Computed values

Formula; Space group; Case; Functional; Remark; Work function Φ [eV]; experimental value
fluorite-type PtAl2; Fm-3m; (110) surface, 10.4 Å film; r²SCAN; -; 4.58; -
tetragonal Ru-Al compound RuAl2(100) slab; No. 139; 15.6 Å film; GGA-PBEsol; -; 4.37; -
omega-phase hafnium metal(0001) slab; -; 7.1 Å film; revPBE; -; 3.13; Hf (hcp, P63/mmc): work function 3.9 eV (photoemission)
tetragonal Na-Bi compound NaBi(110) slab; No. 123; 4.8 Å film; GGA-PBEsol; doubtful; 2.91; -
orthorhombic Ni2GeSi(110) slab; No. 25; 4.5 Å film; GGA-PBE; -; 4.62; -
rhombohedral gallium sesquitelluride(11-20) slab; No. 166; 6.1 Å film; RPBE; -; 4.60; -
monoclinic nickel trialuminide(010) slab; No. 12; 6.9 Å film; WC; -; 3.99; -
monoclinic hafnium zirconium titanium nitride Hf3ZrTi2N6(100) slab; No. 12; 14.1 Å film; GGA-PBEsol; -; 3.15; -
rhombohedral hafnium zirconium carbide HfZrC2(11-20) slab; No. 166; 6.6 Å film; GGA-PBE; -; 3.20; -
blue gold (AuIn2); -; (110) slab, 6.9 Å film; DFT-LDA; -; 4.22; -
Ti4NbN5; Immm; (001) surface, 15.2 Å film; PW91; -; 2.81; -
orthorhombic Co-Ag-Sn compound CoAgSn2(010) slab; No. 31; 13.8 Å film; r²SCAN; -; 4.57; -
monoclinic La2C2IBr; No. 8; two-dimensional crystal, 1 layer; PBE+D3(BJ); doubtful; 4.63; -
Si3CGe2; P3m1; (11-20) surface, 7.3 Å film; GGA-PBE; -; 4.63; -
rhombohedral GeBi2Te4; No. 160; two-dimensional crystal, 1 layer; LDA+SOC; doubtful; 5.36; -
orthorhombic Au-Cu-In compound AuCuIn(001) slab; No. 63; 11.3 Å film; PBE+D3(BJ); -; 4.54; -
hcp nickel(10-10) slab; -; 4.3 Å film; GGA-PBE; -; 4.99; Ni (Fm-3m): work function 5.2 eV (typical value)
Cu3Al; Pmmn; (001) surface, 4.6 Å film; GGA-PBE; -; 4.70; -
hexagonal hafnium zirconium nitride HfZrN2(11-20) slab; No. 187; 4.7 Å film; optB88-vdW; -; 3.87; -
hexagonal lanthanum aluminum iodide La2Al2I(11-20) slab; No. 194; 4.4 Å film; GGA-PBEsol; -; 3.31; -
black arsenic; -; two-dimensional crystal, 4 layers; DFT-LDA; -; 4.36; As (R-3m): work function 4.9 eV (photoelectric)
Zr4CN; Cmmm; (100) surface, 7.6 Å film; GGA-PBEsol; -; 3.50; -
TaAs; I41md; (100) surface, 5.1 Å film; GGA-PBE; -; 4.64; -
monoclinic Cu-Al compound CuAl5(001) slab; No. 10; 13.3 Å film; DFT-LDA; -; 4.31; -